According to HSE06, In4SnTe5(100) surface [I4/mmm] (8.8 Å thin film) has a work function Φ of 4.48 eV.
According to r2SCAN+D3(BJ)-ATM, VGe2 [P6222] has a formation energy per atom of -0.16 eV/atom.